Computed values

Calculations on the reaction Si-O + HBr → Si-Br + H-O of one molecule with one Si-O bond in methyl-terminated OSG (SiCOH) with Me/Si ≈ 0.33 (Si₃₀C₁₀O₅₅H₃₀ cell) (for one representative 1.62 Å Si–O bond, attacked Si coordinated by 4 O, leaving O by 2 Si, Si–O–Si angle 137°) with rev-vdW-DF2 on r2SCAN+rVV10 geometries (remark: not checked against measurements; the glass is a bond-switching model) yield a ΔE(free molecule + empty glass → pre-reaction complex) of 0.08 eV.
Calculations on a short-circuited TiN(111)/Hf₀.₅Zr₀.₅O₂(001)/TiN(111) capacitor with a polar Pca2_1 film and Ti-terminated electrodes (8 cation planes thick, ordered alloy, rock-salt TiN strained to fit the film, abrupt single-domain model, polarization counted from cubic fluorite, with Nb in place of the metal of the electrode's first plane at its top interface, at the top electrode) with r2SCAN+rVV10 (remark: this method missed its lab check; includes any change in the interface's bonding) yield a ΔΦB for electrons (P away from electrode − P toward electrode) of -0.82 eV and an effective screening length of the metal–ferroelectric interface of -0.065 angstrom.
With optB88-vdW on rev-vdW-DF2 geometries, we obtain for an ordered monolayer of the phosphonic acid C12H24F3O3P (R-PO(OH)2 → RPO3H* + ½ H2, R = 12,12,12-trifluorododecyl) on bare Ta(110) (remark: this kind of calculation missed its lab check) an optimal packing density among 3.26, 3.72 and 4.35 (lowest energy per molecule) of 3.26 molecules/nm².
With r2SCAN+rVV10, we obtain for an Al atom (bonded to 3 C, and to O of the surface) of intact adsorbed AlEt3 on bare anatase-phase TiO₂ (101) substrate (at a coverage of 0.86/nm²) (remark: at best metastable, as a reacted form is lower) a d_min(Al–C) of 1.97 angstrom, a d_max(Al–C) of 2.10 angstrom, an Al(adsorbate)-O(surface) bond distance of 1.82 angstrom and a height relative to the topmost heavy atom of the surface before adsorption of 1.8 angstrom.
Calculations on the reaction Co(iPr-amd)2* → Co(CH3CH(CH3)NC(CH2)NCH(CH3)CH3)(iPr-amd)* + H* on Si-terminated CoSi2(111) precovered with 4.0 I per nm² (1.49 nm² cell, iPr-amd: N,N'-diisopropylacetamidinate) with rev-vdW-DF2 (remark: this method missed its lab check on clean surfaces' barriers; it binds differently on the clean surface) yield an ETS(covered) − ETS(clean), both relative to the gas phase of 1.92 eV.
Calculations on a Ga atom (bonded to 4 O; 3.61 Å from the defect) at an O vacancy with one H 3.5 Å away (charge -1; as H on metal; the missing O was bonded to 3 In and 1 Ga; the metals nearest to the vacant site are In at 1.6 Å, In at 1.8 Å, In at 2.2 Å, Zn at 3.5 Å and Ga at 3.6 Å) in InGaZnO₄ with an amorphous structure with r2SCAN meta-GGA (remark: such values missed their lab check; a learned potential made the glass; metals trap two of the electrons, and in HSE06 such forms are almost never as stable as charge +1) yield a ⁷¹Ga quadrupolar coupling constant C_Q of -12.2 MHz and an asymmetry parameter η of the electric field gradient tensor of 0.48.
With r2SCAN meta-GGA, we obtain for wurtzite Zn0.67Mg0.33O with In on 4.17% of the cation sites and compensating vacancies on 2.08% of the cation sites (stress-free, one quasi-random Zn29Mg16In2O48 cell) (remark: the same calculation in r2SCAN+rVV10 missed its lab check) an ε∞ perpendicular to c of 3.65 and an optical dielectric constant along the c-axis of 3.72.
Calculations on bulk diffusion of Be in Rh with DFT (PBEsol) (remark: the same calculation in r2SCAN missed its lab check) yield a Qd, including any defect formation of 3.36 eV.
Calculations on the ligand transfer F* + AlCl(CH3)2 → CH3* + AlFCl(CH3), which hands CH3 to a top Zr atom (originally bonded to 5 F and 3 O; already with 2 CH3 in place of as many F) on surface-fluorinated monoclinic ZrO₂(1̄11) (F coverage: 18.0 atoms/nm²) (simulation cell with a 1.33 nm² cross-section parallel to the surface) with HSE06-D3(BJ)//r2SCAN+rVV10 (remark: not checked against measurements; a surface atom is also pulled from its site; the starting surface has a lower form; the surface is metastable, as it has a lower form) yield a reaction energy from the separated reactants to the separated products of 1.17 eV, an E(adsorbed products) − E(separated reactants) of -1.10 eV and an E_des of the gaseous product of 2.27 eV.
With B3LYP-D4/C-PCM, we obtain for the second transition state in the aqueous cleavage of the Si-O bond of Si-OH at a corner of the cube Si8O12, whose other corners bear H (a cluster model of SiO2) by OH⁻ (3 further explicit waters, etchant at 1 mol/L, associative path; at this point: Si-O breaks and H transfer) a Si–O distance to the leaving group of 2.450 angstrom and a magnitude of the imaginary wavenumber of 189 cm⁻¹.
Calculations on the (Ti_Hf–Oᵢ) defect complex in o-hafnium oxide in Pca2₁ (charge -1, spin 1/2, about C1 symmetry, nucleus: Ti with 7 O at 1.86 to 2.44 Å, part of the defect, 2.96 Å from the atom with the most spin) with PBEsol on HSE06 geometries (remark: transition-metal guests' couplings missed their lab check; this charge is never the stable one; the electron may be partly the host's own) yield a ⁴⁷Ti isotropic hyperfine coupling constant of 1.58 MHz and a ⁴⁷Ti anisotropic hyperfine coupling b (A∥ = a + 2b) of 0.20 MHz.
With r2SCAN ΔSCF on r2SCAN+rVV10 geometries, we obtain for a surface W atom (bonded to H and 10 W; level with the adsorbate-free surface's top heavy atom) beside intact adsorbed (benzene)(1,3-cyclohexadiene)ruthenium on clean (110) surface of tungsten (at a coverage of 0.88/nm²) (remark: its lab check passed, but had no case like this; partly dissociated, with a bond stretched by over 18%) a binding energy of the W 4f7/2 photoemission line (zero at the Fermi level, calibrated using one measured line) of 31.21 eV, a W 4f7/2 binding energy shift relative to the substrate peak of -0.18 eV, an initial-state component of the W 4f7/2 binding energy shift with respect to the substrate line of -0.03 eV and a W 4f7/2 final-state shift vs. the substrate line of -0.15 eV.
With binary-encounter-Bethe (BEB) theory on G0W0 levels//ωB97X-D3(BJ), we obtain for gaseous Ga(SH) (name: (sulfanyl)gallium) (remark: this method missed its lab check) a peak electron-impact TICS of 8.15 Å².
With HSE06 ΔSCF on r2SCAN geometries, we obtain for Nb on W's site next to a vacancy of S in 2H-WS2 in P63/mmc (2H polytype, at the measured lattice, charge -1, atom: S with 2 W at 2.37 Å and 1 Nb at 2.42 Å, 2.4 Å from the defect) (remark: such values missed their lab check, which had only other elements) a S 2p core-level shift relative to the perfect crystal of -0.86 eV.
With ωB97X-D3(BJ), we obtain for the gas-phase reaction B(CH₃)₃ + CH₃CH₂OH → B(CH₃)₂(OCH₂CH₃) + CH₄ a R_B–C (reacting bond in reactant 1) of 1.58 angstrom, a MBO of the reacting B–C bond in reactant 1 of 1.19, a Hirshfeld partial charge on the B atom of the first reactant of 0.20 e, a r(H-O) for the reacting bond of reactant 2 of 0.96 angstrom and a BO_Mayer(H–O) of the reacting bond in reactant 2 of 0.98.
With r2SCAN+rVV10//rev-vdW-DF2, we obtain for SiHCl₃* on Si-terminated tetragonal WSi₂(112) with F* preadsorbed at 14.5 nm⁻² (1.24 nm² of surface per periodic cell) (remark: the same calculation in rev-vdW-DF2 missed its lab check on clean surfaces; the surface itself rearranges; the layer rearranges into a lower form than its reference; the layer has a lower arrangement that the search missed; may include a further rebuilding of the surface) an adsorption energy ΔE_ads (exothermic negative) of -0.44 eV and a ΔΔE_ads vs. clean surface (positive = weaker binding) of -0.02 eV.